## Co2Cu2Al (space group I4/mmm)
EAM (force field) results
remark: without LO-TO splitting
ω$_{max}$(Γ): 301 cm⁻¹

## orthorhombic Zr$_{3}$Pt$_{3}$ZnAl$_{2}$ (space group Amm2)
PET-OMat-S (machine-learned potential) results
remark: without LO-TO splitting
ω$_{max}$(Γ): 312 cm⁻¹

## Ni6Zn2N (space group Fm-3m)
PET-OMat-S (machine-learned potential) results
remark: without LO-TO splitting
ω$_{max}$(Γ): 601 cm⁻¹

## monoclinic Y$_{2}$NiF$_{8}$ (space group C2/m)
PBEsol results
remark: without LO-TO splitting
ω$_{max}$(Γ): 586 cm⁻¹

## Zn2WO4 (space group C2/c)
PET-MAD-S 1.6 (machine-learned potential) results
remark: without LO-TO splitting
ω$_{max}$(Γ): 839 cm⁻¹

## hexagonal La$_{3}$PdSn$_{3}$Ge$_{2}$ (space group P-62m)
PET-MAD-S 1.6 (machine-learned potential) results
remark: without LO-TO splitting
ω$_{max}$(Γ): 150 cm⁻¹

## tetragonal RuNi$_{4}$Al$_{5}$ (space group P4/mmm)
MACE-MPA-0 (machine-learned potential) results
remark: without LO-TO splitting
ω$_{max}$(Γ): 354 cm⁻¹

## trigonal Au$_{7}$Ag$_{2}$ (space group P-31m)
EAM (force field) results
remark: without LO-TO splitting
ω$_{max}$(Γ): 150 cm⁻¹

## HfNbWC3 (space group P3m1)
PBEsol results
remark: without LO-TO splitting
ω$_{max}$(Γ): 646 cm⁻¹

## triclinic HMnCl$_{3}$ (space group P-1)
rVV10 results
remark: not the ground state; without LO-TO splitting
ω$_{max}$(Γ): 2358 cm⁻¹

## tetragonal Ta$_{5}$W$_{4}$ (space group I4/mmm)
PET-OMAD-S (machine-learned potential) results
remark: without LO-TO splitting
ω$_{max}$(Γ): 185 cm⁻¹

## monoclinic Be$_{2}$Zn$_{3}$SSe$_{4}$ (space group Cm)
PET-MAD-S 1.6+D3(BJ) (machine-learned potential) results
remark: without LO-TO splitting
ω$_{max}$(Γ): 553 cm⁻¹